We ran DFT-r2SCAN on Y2ZrO5 (P21/c) and found that its modulus of elasticity in shear is 78 GPa and its tensile modulus is 201 GPa.

When Ga2SnTe (I-42d) is calculated with DFT-r2SCAN, the modulus of elasticity in shear is 26 GPa and the tensile modulus is 66 GPa.

When Y12Pd5In (Immm) is calculated with DFT-r2SCAN, the modulus of elasticity in shear is 27 GPa and the tensile modulus is 70 GPa.

We ran DFT-r2SCAN on L10 MnIr (P4/mmm) and found that its modulus of elasticity in shear is 151 GPa and its tensile modulus is 369 GPa.

When NbSi (Cmcm) is calculated with DFT-PBEsol, the modulus of elasticity in shear is 104 GPa and the tensile modulus is 265 GPa.

When delta-Pd2Al3 (P-3m1) is calculated with DFT-r2SCAN, the modulus of elasticity in shear is 74 GPa and the tensile modulus is 189 GPa.

We ran DFT-r2SCAN on V3Cr2 (I4/mmm) and found that its modulus of elasticity in shear is 58 GPa and its tensile modulus is 156 GPa.